[HSE06] Ag3Zn3Al in P63/m, (0001) surface, 6.7 Å film: theoretical band gap Eg = 0.00 eV
[HSE06] PtIn₅(110) surface in I4/mcm, #140, slab thickness = 10.5 Å: theoretical band gap Eg = 0.00 eV
[HSE06] NbMo₆(101̄0) surface in R3̄, #148, slab thickness = 10.2 Å: theoretical band gap Eg = 0.00 eV
[HSE06] Zr2AlN in R-3m: theoretical band gap Eg = 0.00 eV
[r²SCAN+D3(BJ)] cadmium(II) iodide in P3̄m1, #164, ultrathin sheet, 4L: theoretical band gap Eg = 2.75 eV [observed: bulk CdI2 (phase not stated): band gap 3.48 eV]
[HSE06] VCu₄Ru₄ in I4/mmm, #139: theoretical band gap Eg = 0.00 eV
[HSE06] MgMo₂Si₂ in P4/mbm, #127: theoretical band gap Eg = 0.00 eV
[HSE12s] SnMoSe₃Te in Pm, #6, ultrathin sheet, 2L: theoretical band gap Eg = 0.00 eV
[BLYP] Hf₅In₃(110) surface in P4/mmm, #123, slab thickness = 8.7 Å: theoretical band gap Eg = 0.00 eV
[HSE06] LiPrGe in P6̄2m, #189: theoretical band gap Eg = 0.23 eV
[r2SCAN] strontium orthogermanate in P2₁/m, #11: theoretical band gap Eg = 4.33 eV
[HSE06] Pd3Cu2 in I4/mmm: theoretical band gap Eg = 0.00 eV